DFT results

Crystal & Space group & Method & Result \\
\hline
AgPtMg$_6$ & R$\bar{3}$m & DFT (r2SCAN) & density of states at the Fermi level with spin-orbit coupling 0.28 per eV per atom \\
Ni$_2$CrO$_5$B & Pbam & hybrid DFT (HSE06) & calculated E$_{gap}$ 4.47 eV \\
SnBaS$_2$ & Pmn2$_1$ & r2SCAN+rVV10 & hole effective mass along the c axis 0.35 m0; hole effective mass along the a axis 0.68 m0; hole effective mass along the b axis 1.3 m0 \\
MnNi2Pt & P4/mmm & DFT (r2SCAN) & colour parameter L* 82; a* -5; b* coordinate in CIELAB colour space -3; chroma in the CIE L*a*b* colour space 6 \\